{"formula": "LaLu7Ir8", "sg": "P4/mmm", "case": "rich: Ir", "xc": "DFT (r2SCAN)", "surface energy of the lowest termination of the easiest face where Ir is richest [J/m²]": 1.04, "work function of the lowest termination of the easiest face where Ir is richest [eV]": 1.90}